| crystal | case | method | remark | mean abs(C_Q) for ²H over 16 sites [MHz] | ²H nuclear quadrupole coupling constant C_Q (absolute value, minimum over 16 sites) [MHz] | upper end of the range of ²H C_Q magnitudes at 16 sites [MHz] | SD (1σ) of abs(C_Q) for ²H over 16 sites [MHz] | size of the quadrupole coupling C_Q of ²H (mean over the 3 sites where it's bonded to 1 Ga and 1 Zn) [MHz] | size of the quadrupole coupling C_Q of ²H (mean over the 3 sites where it's bonded to 1 In) [MHz] |
|---|---|---|---|---|---|---|---|---|---|
| low-density amorphous InGaZnO4 (5.53 g/cm³) | H on metal at an O vacancy holding two H (charge 0) | r2SCAN meta-GGA | such values missed their lab check, which had only other elements; a learned potential made the glass; some sites aren't minima in HSE06; some sites include a lasting rearrangement of the glass | 0.067 | 0.039 | 0.085 | 0.012 | 0.079 | 0.066 |